DFT results

## ScCuZn₄ intermetallic (space group Pmma)
r²SCAN results
g(E_F): 0.43 per eV per atom

## zirconium zinc nitride Zr₃ZnN (space group Pm3̄m)
r²SCAN results
d_NN(Zr–N): 2.22 Å
d_NN(Zr–Zn): 3.14 Å

## C₁₃H₁₄FeO₅ (space group P1̄)
r²SCAN+rVV10 results
occupation n_3d per Fe atom: 6.8
barycentre of the filled part of the Fe 3d band referenced to the valence band edge E_v: -1.60 eV
occupation n_1s per H atom: 0.7
barycentre of the filled part of the H 1s band referenced to the valence band edge E_v: -5.02 eV
occupation n_2p per C atom: 2.7
barycentre of the filled part of the C 2p band referenced to the valence band edge E_v: -4.80 eV

## ZrRhPdCu intermetallic (space group F4̄3m)
r²SCAN results
L* value: 76
a*: 5
colour coordinate b*: -3
CIELAB chroma C*: 5

## thallium silver zirconium fluoride TlAgZrF₆ (space group P312)
r²SCAN results
formation energy from the elements: -2.9 eV/atom

## Lu₅Ir₃ intermetallic (space group P6₃/mcm)
r²SCAN results
g(E_F): 0.45 per eV per atom

## C₁₄H₁₄N₄S₄ (space group C2/c)
r²SCAN+rVV10 results
average electron effective mass: 3.40 m0

## lanthanum aluminum iodide La₂Al₂I (space group P6₃/mmc)
r²SCAN+rVV10 results
real part of the dielectric function at 633 nm: -0.13
imaginary part of the dielectric function at 633 nm: 14